formula; case; method; remark; activation barrier relative to the adsorbed state [eV]; E_TS − E(separated reactants) [eV]
Cu2O(100) with 5.6 bridging OH per nm² (a model of copper's native oxide); "reaction HfCp(OMe)3 → Hf(C5H5)(OMe)2* + OMe* (with one of the surface's OH pulled off it and onto the Hf, so that the unit has no bond to the surface; HfCp(OMe)3 = (cyclopentadienyl)trimethoxohafnium), 1.43 nm² cell"; r2SCAN+rVV10; this method missed its lab check on barriers; 0.58; -0.80